Ti2Ag (Fmmm) was studied in DFT-LDA, where its DOS near E_F (about ±0.4 eV) equals 0.824 states/eV per atom.